DFT results

When Ti3O [P-31c] (at 300 K) is calculated with r2SCAN, the median heat-carrier MFP is 45 nm, the median heat-carrier speed is 4.1 km/s and the median relaxation time τ of the heat carriers is 11 ps.
When SnF4 [No. 88] (at T = 300 K) is calculated with r2SCAN, the median heat-carrier MFP is 23 nm, the median heat-carrier speed is 2.3 km/s and the median relaxation time τ of the heat carriers is 8.7 ps.
We ran r2SCAN on CaWO4 [No. 88] (at T = 600 K) and found that its median heat-carrier MFP is 4.2 nm, its median heat-carrier speed is 2.3 km/s and its median relaxation time τ of the heat carriers is 1.9 ps.
We ran r2SCAN on CaMgGe [Pnma] (at 600 K) and found that its median heat-carrier MFP is 12 nm, its median heat-carrier speed is 3.0 km/s and its median relaxation time τ of the heat carriers is 4.3 ps.